Computed values

According to rSCAN, Sn2Si5 (Imma, #74) (at the lattice parameters of Ge2Si5) has a calculated E_g of 0.00 eV.